Simulation summary

Sn substituting for Sb (site 3 of 4) in a sheet of Sb4S3SeTe2 (1 in 16) was studied in HSEsol (remark: doubtful), where its total spin moment per cell equals 1 Bohr magnetons.
Within GGA-PBEsol, the (110) surface of WMoN (Imma) (5.9 Å film) is found to have a surface energy per unit area of 3.04 J m-2.